the elementary step cyclo[C(CHC)CHCHCHCH]* → cyclo[C(CC)CHCHCHCH]* + H* on the Mo(110) surface was studied in optB88-vdW//rev-vdW-DF2 (remark: the same calculation in rev-vdW-DF2 missed its lab check), where its E_a from the adsorbed reactant equals 0.85 eV.
Within rev-vdW-DF2, the Ru(CH2CHCHCH2)(CO)3* fragmentation step giving Ru(CH2CHCHCH2)(CO)2* + CO* on an Ru(0001) slab (remark: this method missed its lab check) is found to have an E_a from the adsorbed reactant of 0.70 eV and an E_TS relative to the gas-phase reactant of -3.53 eV.
Within optB88-vdW//rev-vdW-DF2, decomposition of adsorbed CF3CO to adsorbed CF3 and adsorbed CO on Rh(111) with 6.0 preadsorbed O atoms per nm² (in-plane cell area 1.01 nm²) (remark: the same calculation in rev-vdW-DF2 missed its lab check on clean surfaces' barriers; the layer rearranges into a higher form than its reference, and a lower one may exist) is found to have an E_a from the adsorbed reactant of 1.60 eV, a reverse reaction barrier with respect to separately adsorbed products of 2.55 eV and an E_TS(covered) − E_TS(clean), both relative to the gas phase of 0.53 eV.